DFT results

orthorhombic FeCoAs2 (Pmn2_1), (001) plane strained biaxially by +2.4%, remaining dimensions unchanged | DFT-PBEsol (remark: doubtful) | DOS near E_F (about ±0.2 eV): 0.411 states/eV per atom | strain energy per atom: 19.51 meV atom⁻¹
cubic AgCd (Fd-3m) | DFT (r2SCAN) (remark: without LO-TO splitting) | maximum zone-center phonon frequency (no LO-TO splitting): 133 cm⁻¹